Simulation summary

When a (001) slab of IrCo [#62] (slab thickness = 10.3 Å) is calculated with r2SCAN meta-GGA, the mean NN distance is 2.536 angstrom, the height difference between the highest and lowest nuclei in the film is 9.070 angstrom and the minimum nearest-neighbour distance is 2.481 angstrom. We ran GGA-PBEsol on a (100) slab of CoTi2S4 [#12] (slab thickness = 16.4 Å) and found that its mean NN distance is 2.273 angstrom, its height difference between the highest and lowest nuclei in the film is 15.59 angstrom and its minimum nearest-neighbour distance is 2.204 angstrom. When a (100) slab of HgSe [#31] (slab thickness = 3.9 Å) is calculated with HSE06 hybrid DFT, the mean NN distance is 2.564 angstrom, the height difference between the highest and lowest nuclei in the film is 2.412 angstrom and the minimum nearest-neighbour distance is 2.564 angstrom. We ran r2SCAN meta-GGA on a (100) slab of Nb2WMo6 [#12] (slab thickness = 6.1 Å) and found that its mean NN distance is 2.616 angstrom, its height difference between the highest and lowest nuclei in the film is 5.043 angstrom and its minimum nearest-neighbour distance is 2.543 angstrom. We ran r2SCAN meta-GGA on a (100) slab of Ni4Cu3Zn [#139] (slab thickness = 9.9 Å) and found that its mean NN distance is 2.399 angstrom, its height difference between the highest and lowest nuclei in the film is 8.182 angstrom and its minimum nearest-neighbour distance is 2.365 angstrom. When a (110) slab of TiIrCuAl [#216] (slab thickness = 10.7 Å) is calculated with r2SCAN meta-GGA, the mean NN distance is 2.560 angstrom, the height difference between the highest and lowest nuclei in the film is 8.661 angstrom and the minimum nearest-neighbour distance is 2.482 angstrom. We ran r2SCAN meta-GGA on a (100) slab of Fe2Co5Si [#55] (slab thickness = 9.6 Å) and found that its mean NN distance is 2.344 angstrom, its height difference between the highest and lowest nuclei in the film is 9.039 angstrom and its minimum nearest-neighbour distance is 2.270 angstrom. We ran GGA-PBEsol on a (100) film of La3Pd (about 7 Å thick, with Y for the outermost La) and found that its mean NN distance is 2.834 angstrom, its out-of-plane distance between the outermost atoms is 6.138 angstrom and its nearest-neighbour separation between a substitutional atom and the host film is 2.716 angstrom. When a (100) slab of ScNbSi [#129] (slab thickness = 9.6 Å) is calculated with r2SCAN meta-GGA, the mean NN distance is 2.709 angstrom, the height difference between the highest and lowest nuclei in the film is 7.660 angstrom and the minimum nearest-neighbour distance is 2.647 angstrom. When a (010) slab of Rh2CoCu2Al5 [#38] (slab thickness = 6.3 Å) is calculated with GGA-PBEsol, the mean NN distance is 2.490 angstrom, the height difference between the highest and lowest nuclei in the film is 4.613 angstrom and the minimum nearest-neighbour distance is 2.392 angstrom. We ran r2SCAN meta-GGA on a (10-10) slab of Cu7Zn2 [#189] (slab thickness = 6.0 Å) and found that its mean NN distance is 2.454 angstrom, its height difference between the highest and lowest nuclei in the film is 4.245 angstrom and its minimum nearest-neighbour distance is 2.418 angstrom. We ran r2SCAN meta-GGA on a (101) slab of BaLa4 [#139] (slab thickness = 7.3 Å) and found that its mean NN distance is 3.550 angstrom, its height difference between the highest and lowest nuclei in the film is 6.332 angstrom and its minimum nearest-neighbour distance is 3.448 angstrom. We ran GGA-PBEsol on a (010) slab of La2AgSi2 [#12] (slab thickness = 8.9 Å) and found that its mean NN distance is 2.687 angstrom, its height difference between the highest and lowest nuclei in the film is 6.731 angstrom and its minimum nearest-neighbour distance is 2.372 angstrom. We ran r2SCAN meta-GGA on a (11-20) slab of Ru5Ni3 [#187] (slab thickness = 5.3 Å) and found that its mean NN distance is 2.441 angstrom, its height difference between the highest and lowest nuclei in the film is 3.839 angstrom and its minimum nearest-neighbour distance is 2.387 angstrom. We ran r2SCAN+D3(BJ) on a sheet of GaBNP [C2/m] (1 layer) and found that its mean NN distance is 1.650 angstrom, its out-of-plane distance between the outermost atoms is 3.271 angstrom, its cell parameter a is 3.232 angstrom and its b-axis length is 5.624 angstrom. We ran r2SCAN meta-GGA on a (010) slab of TaRuSi [#62] (slab thickness = 3.8 Å) and found that its mean NN distance is 2.455 angstrom, its height difference between the highest and lowest nuclei in the film is 2.667 angstrom and its minimum nearest-neighbour distance is 2.428 angstrom. When a (10-10)-oriented film of K2AlF6 (thickness ≈ 10 Å, indices referred to the ordered cell, Na substituted for the outermost K) is calculated with GGA-PBEsol, the mean NN distance is 1.952 angstrom, the out-of-plane distance between the outermost atoms is 8.082 angstrom and the nearest-neighbour separation between a substitutional atom and the host film is 2.291 angstrom. When the (10-10) surface of Sc6PdSi2 [P-62m] (6.3 Å film) is calculated with r2SCAN meta-GGA, the mean NN distance is 2.695 angstrom, the height difference between the highest and lowest nuclei in the film is 4.976 angstrom and the minimum nearest-neighbour distance is 2.641 angstrom. We ran r2SCAN meta-GGA on a (110) slab of Sr4Ca3 [#139] (slab thickness = 9.7 Å) and found that its mean NN distance is 3.849 angstrom, its height difference between the highest and lowest nuclei in the film is 6.548 angstrom and its minimum nearest-neighbour distance is 3.735 angstrom. When a (11-20)-oriented film of PtPdNi2 (~8 Å thick, outermost Pd replaced by Co) is calculated with GGA-PBEsol, the mean NN distance is 2.456 angstrom, the out-of-plane distance between the outermost atoms is 6.595 angstrom and the nearest-neighbour separation between a substitutional atom and the host film is 2.431 angstrom. When a (100) slab of GaAlSb2 [#31] (slab thickness = 13.0 Å) is calculated with HSE06 hybrid DFT, the mean NN distance is 2.643 angstrom, the height difference between the highest and lowest nuclei in the film is 11.36 angstrom and the minimum nearest-neighbour distance is 2.611 angstrom. When a (110) slab of post-perovskite MgSiO3 (slab thickness = 7.7 Å) is calculated with HSE06 hybrid DFT, the mean NN distance is 1.755 angstrom, the height difference between the highest and lowest nuclei in the film is 7.019 angstrom and the minimum nearest-neighbour distance is 1.661 angstrom. We ran r2SCAN meta-GGA on a (001) slab of theta-CuGa2 [#123] (slab thickness = 11.5 Å) and found that its mean NN distance is 2.595 angstrom, its height difference between the highest and lowest nuclei in the film is 9.364 angstrom and its minimum nearest-neighbour distance is 2.538 angstrom. When a (11-20) slab of Rb2K2BeAs2 [#166] (slab thickness = 11.4 Å) is calculated with HSE06 hybrid DFT, the mean NN distance is 2.781 angstrom, the height difference between the highest and lowest nuclei in the film is 8.883 angstrom and the minimum nearest-neighbour distance is 2.074 angstrom. We ran GGA-PBEsol on the (001) surface of Ba2AuSe [Pmmn] (9.4 Å film) and found that its mean NN distance is 3.193 angstrom, its height difference between the highest and lowest nuclei in the film is 6.975 angstrom and its minimum nearest-neighbour distance is 3.165 angstrom. When the (001) surface of TiVGe [P4/nmm] (7.0 Å film) is calculated with r2SCAN meta-GGA, the mean NN distance is 2.542 angstrom, the height difference between the highest and lowest nuclei in the film is 4.557 angstrom and the minimum nearest-neighbour distance is 2.526 angstrom. We ran r2SCAN meta-GGA on a (010) slab of La2Co2Ge2N [#12] (slab thickness = 5.9 Å) and found that its mean NN distance is 2.134 angstrom, its height difference between the highest and lowest nuclei in the film is 4.170 angstrom and its minimum nearest-neighbour distance is 1.709 angstrom. We ran GGA-PBEsol on a (110) slab of Fe4Co3Pd [#141] (slab thickness = 6.1 Å) and found that its mean NN distance is 2.389 angstrom, its height difference between the highest and lowest nuclei in the film is 4.232 angstrom and its minimum nearest-neighbour distance is 2.330 angstrom. When a (0001) slab of Ta2W5 [#166] (slab thickness = 12.9 Å) is calculated with r2SCAN meta-GGA, the mean NN distance is 2.659 angstrom, the height difference between the highest and lowest nuclei in the film is 11.50 angstrom and the minimum nearest-neighbour distance is 2.514 angstrom. When the (101) surface of Ir5InGa4 [P4/mmm] (11.8 Å film) is calculated with r2SCAN meta-GGA, the mean NN distance is 2.529 angstrom, the height difference between the highest and lowest nuclei in the film is 11.53 angstrom and the minimum nearest-neighbour distance is 2.456 angstrom. We ran r2SCAN meta-GGA on a (0001) slab of NiSe [#176] (slab thickness = 5.6 Å) and found that its mean NN distance is 2.249 angstrom, its height difference between the highest and lowest nuclei in the film is 3.698 angstrom and its minimum nearest-neighbour distance is 2.239 angstrom. We ran GGA-PBEsol on a (100) slab of Au6Sn3Bi [#36] (slab thickness = 9.3 Å) and found that its mean NN distance is 2.800 angstrom, its height difference between the highest and lowest nuclei in the film is 8.105 angstrom and its minimum nearest-neighbour distance is 2.750 angstrom.